Simulation summary

Ba2LaIn4B4N4 [P-6m2]
functional: DFT-PBEsol
mean linear thermal expansion at 300 K in the full quasi-harmonic approximation by PBEsol: 16.8 10⁻⁶/K
share of the positive part of the expansion at 300 K that modes with a negative Grüneisen parameter cancel, by PBEsol: 0.00 %
lowest thermal expansion in any direction at 300 K by PBEsol: -0.7 10⁻⁶/K
highest thermal expansion in any direction at 300 K by PBEsol: 43.9 10⁻⁶/K